O(2×2)/Ru(0001) surface with hcp-site O at 1/4 ML coverage, surface Ru atom (bonded to 9 Ru, and to Cl of the adsorbate; 1.2 Å below the adsorbate-free surface's top heavy atom) beside intact adsorbed GeCl4, adsorption density 0.99 nm⁻² by RPBE ΔSCF on r2SCAN+rVV10 geometries (remark: its lab check passed, but had no case like this; at best metastable, as a reacted form is lower) → core-level Ru 3d5/2 binding energy (from the Fermi level, calibrated to one measured line) 279.63 eV, core-level Ru 3d5/2 binding-energy shift (relative to the substrate's own line) -0.37 eV